First-principles data

| crystal | symmetry | method | ΔEf [eV atom⁻¹] |
|---|---|---|---|
| ZnCoSc2C | #123 | r2SCAN meta-GGA | -0.4 |
| Bi4GaIn7 | #12 | r²SCAN+rVV10 | 0.1 |
| TlBaVS4 | P21/m | r²SCAN+rVV10 | -1.3 |
| SnGa6Ag | #2 | r2SCAN meta-GGA | 0.1 |